- BaCaNi4Ge2 (P-6m2), Pt substituting for Ni (6-fold site), 1 in 16: HSE ΔE_sub -0.89 eV
- PdSe2 (Pa-3), Be substituting for Pd, 1 in 8: HSE calculated occupied-unoccupied gap 0.000 eV
- ScFe4Ga (F-43m), Cu substituting for Fe, 1 in 16: r²SCAN ΔE_sub -0.08 eV
- LiVN2 (I-42d), Hg_Li, 1 in every 8 substituted: MACE-MPA-0+D3(BJ) (machine-learned potential) ΔE_sub 3.06 eV
- LaYO3 (lanthanum yttriate) (R-3), (10-11) face, film 9.8 angstroms in thickness: r²SCAN ionization energy 4.20 eV
- HfTiV8Si6 (C2): GAM density of states within about 0.4 eV of the Fermi energy 0.828 states/eV per atom
- IrRhIn2 (Fm-3m): PET-MAD-S 1.6 (machine-learned potential) incompressibility 156 GPa
- CaY2Cu (P4/mmm), (110) face, film 12.4 angstroms in thickness: DFT-LDA density of states within about 0.2 eV of the Fermi energy 1.172 states/eV per atom
- Ga3AlPAs3 (Pc): r²SCAN unit-cell parameter a 6.895 Å, unit-cell edge length b 6.894 Å, c-axis length 6.894 Å
- As2Se3 (C2/m), W substituting for As (3-fold site), 1 in 12: rVV10 (remark: doubtful) ΔE_sub 1.49 eV
- ScAsSe (Pnma): PET-OMAD-S (machine-learned potential) (remark: without LO-TO splitting) highest Γ-point phonon frequency 286 cm^-1
- Fe3Pt (R-3m), Pd_Pt, 1 in every 8 substituted: PET-OMat-S (machine-learned potential) ΔE_sub 0.44 eV
- InAl7P6As2 (Cm), As_Al⁰ (site 4 of 7), 32-atom supercell: vdW-DF-C09 calculated occupied-unoccupied gap 0.000 eV
- RuSbAs (P2_1/c), (100) face, film 10.8 angstroms in thickness: r²SCAN γ_surf 1.21 J/m²
- Ti2NbAl3 (Cmmm), (010) face, film 11.9 angstroms in thickness: MS-PBEl (remark: doubtful: it includes the strain energy of another functional's geometry) γ_surf 1.71 J/m²
- Sc8Se (P-62m), Sc_i⁰, 27-atom supercell: DFT-LDA density of states within about 0.4 eV of the Fermi energy 1.316 states/eV per atom
- Ca2Ga2Al5 (P4/mmm), Si_Ga, 1 in every 8 substituted: r²SCAN density of states within about 0.4 eV of the Fermi energy 0.306 states/eV per atom
- Cu4Hg2Ge2Te7S (P1): PET-OMAD-S+D3(BJ) (machine-learned potential) transverse acoustic velocity v_T in polycrystalline form 1.664 km/s, Debye temperature from elastic constants 188.3 K
- Cr9CoIr2 (Immm): PBEsol+DMFT maximum long-time d-shell magnetic moment in the paramagnetic phase 0.787 μB, max. instantaneous d moment 2.018 μB, ratio of the quasiparticle effective mass to the band mass 1.542
- Ti2MoCu (Fm-3m), Mo_Ti⁰, 32-atom supercell: GGA-PBEsol density of states within about 0.4 eV of the Fermi energy 0.838 states/eV per atom
- VSnS2Se2 (P2/m), two-dimensional (2D) nanosheet, 1L: DFT-LDA density of states within about 0.2 eV of the Fermi energy 0.509 states/eV per atom, spin polarisation of the electronic states near the Fermi level 2.64 %, highest spin moment of any atom 0.155 μB
- Ag2Cr2TiSe6 (P-31m): PET-OMat-S (machine-learned potential) atomic volume 21.3 A^3/atom
- Zr2PS2 (R-3m): rVV10 density of states within about 0.4 eV of the Fermi energy 0.357 states/eV per atom
- SbS2 (C2/m), two-dimensional (2D) nanosheet, 2-layer: rVV10 energy of cleavage 0.59 J/m²